DFT results

| Compound | System | Method | Remark | log10(rate on TiSi₂(001) / rate on SiO₂) at 250 °C | log10(rate on TiSi₂(001) / rate on SiO₂) at 400 °C | log10(rate on TiSi₂(001) / rate on SiO₂) at 550 °C |
|---|---|---|---|---|---|---|
| bare (001) face of TiSi₂ in the C54 structure versus a-SiO₂ with an areal OH density of 4.1 nm⁻² | initial uptake of MoOF4 with no inhibitor, precursor at 10 Pa | transition-state theory on optB88-vdW//r2SCAN+rVV10 (no better than guessing on published processes) | r2SCAN+rVV10 missed its lab check on sticking probabilities; first steps on ideal surfaces, not a film's selectivity; one patch of a glass that a learned potential made; the slab has a lower form; this approach missed its lab check on selectivity; uptake on TiSi2(001) may be too high | 0.1 | 0.8 | 1.5 |